Simulation summary

orthorhombic FeCoPBr (Pmm2, no. 25), two-dimensional crystal, 3 layers thick by rev-vdW-DF2 => cleavage energy Ecl 0.5 J/m2
V₂GaC MAX phase, (112̄0) surface, film thickness 5.8 Å by r2SCAN => D(E) averaged from about 0.2 eV below to about 0.2 eV above EF 0.495 states/eV per atom
B2 ruthenium aluminide, Be-for-Ru substitution, substituted fraction x = 1/16 by r2SCAN => a-axis length 2.978 Å, mean dopant-site bond length (CN = 8) 2.629 Å, volumetric strain based on volume per atom -0.423 %
CrAl, thin (110)-oriented layer, approximately 11 Å thick, with In on the outermost Al sites by PBEsol (remark: doubtful) => D(E) averaged from about 0.2 eV below to about 0.2 eV above EF 0.801 states/eV per atom, spin polarisation in the vicinity of the Fermi level 1.88 %, largest local spin magnetic moment μ_spin 2.151 μB
tetragonal YFeSi (P4/nmm, no. 129), (100) surface, film thickness 12.0 Å by PBEsol => nearest-neighbor distance averaged over all atoms 2.444 Å, slab thickness d between the centres of the outermost atoms 10.00 Å, shortest nearest-neighbor distance 2.286 Å
monoclinic ordered In₂Se₀.₇₅S₀.₂₅ (Cm, no. 8) by PBEsol => calculated density 6.468 g cm⁻³, nearest-neighbor distance averaged over all atoms 2.819 Å, a-axis length 8.050 Å, b lattice parameter 11.95 Å, unit-cell edge length c 6.652 Å, ∠(a, c) of the conventional cell 107.6 deg
Ti5AuIn4 (P4/mmm) by PBEsol (remark: without LO-TO splitting) => highest Γ-point phonon frequency 239 cm⁻¹
trigonal Mg₃Pd₄In₂ (P3̄m1, no. 164), neutral In vacancy, 36-atom supercell, referenced to the pure elements by HSE06 (remark: doubtful: it includes the strain energy of another functional's geometry) => formation enthalpy 2.2 eV
monoclinic Ni₂Pd₂Au₃In₂ (Cm, no. 8) by HSE06 => cell volume per atom 16 Å³ per atom
Zr2FeIn, (110) film, about 9 Å thick (on the ordered crystal's own axes), with Sn for the outermost In by PBEsol => D(E) averaged from about 0.2 eV below to about 0.2 eV above EF 0.670 states/eV per atom
monoclinic BeTlCl₃ (C2/m, no. 12), (110) surface, film thickness 13.5 Å by HSE06 => specific surface energy 0.1 J/m2
triclinic Ga₇P₂As₃Sb₂ (P1, no. 1), Cd-for-Ga substitution (site 7 of 7), substituted fraction x = 1/14 by HSE06 (remark: doubtful: it includes the strain energy of another functional's geometry) => ΔE_sub 1.0 eV
cubic HfTiMoCo (F4̄3m, no. 216), Ru-for-Co substitution, substituted fraction x = 1/8 by BEEF-vdW => D(E) averaged from about 0.4 eV below to about 0.4 eV above EF 0.980 states/eV per atom
trigonal AuIn₂SnBi (P3m1, no. 156), (112̄0) surface, film thickness 4.5 Å by TM (remark: doubtful) => D(E) averaged from about 0.2 eV below to about 0.2 eV above EF 0.441 states/eV per atom
tetragonal PtPdCuSn (I4̄m2, no. 119), Ni-for-Pt substitution, substituted fraction x = 1/8 by r2SCAN => ΔE_sub 0.8 eV
tetragonal BaPdSi₃ (I4mm, no. 107) by r2SCAN => D(E) averaged from about 0.4 eV below to about 0.4 eV above EF 0.323 states/eV per atom
orthorhombic AgPSe (Pnma, no. 62) by r2SCAN+SOC => D(E) averaged from about 0.4 eV below to about 0.4 eV above EF 0.120 states/eV per atom
hexagonal Ru₂CoCu (P6̄m2, no. 187) by PBEsol => bulk elastic modulus 260 GPa
orthorhombic ordered Mg₂.₅Zn₀.₅Ag (Pbam, no. 55), neutral Zn vacancy, 32-atom supercell, referenced to the pure elements by r2SCAN+rVV10 => formation enthalpy 0.4 eV
monoclinic Li₂MgSnSe₄ (Pc, no. 7) by SevenNet-0 (machine-learned potential) => θD^el 187.2 K
1T-vanadium disulfide (P3̄m1, no. 164), W-for-vanadium substitution, substituted fraction x = 1/9 by HSE06+D3(BJ) => D(E) averaged from about 0.4 eV below to about 0.4 eV above EF 0.292 states/eV per atom, spin polarisation in the vicinity of the Fermi level 55.71 %, net spin magnetic moment per cell 6.008 μB, largest local spin magnetic moment μ_spin 1.211 μB
V₂CdBr₆, neutral Br vacancy (next to 3 V) in a sheet, 27 atoms per supercell by HSE06 (remark: not the ground state) => calculated largest Eg near the Fermi energy 1.784 eV, calculated energy gap between occupied and unoccupied states 1.784 eV, net spin magnetic moment per cell 19 μB, largest local spin magnetic moment μ_spin 2.805 μB
trigonal Cd₂HgSSe₂ (P3m1, no. 156), (112̄0) surface, film thickness 10.6 Å by PET-OMat-S (machine-learned potential) => specific surface energy 0.2 J/m2
WCoRh7 (Fmm2) by HSE06 => D(E) averaged from about 0.4 eV below to about 0.4 eV above EF 0.595 states/eV per atom, spin polarisation in the vicinity of the Fermi level 12.36 %, largest local spin magnetic moment μ_spin 2.392 μB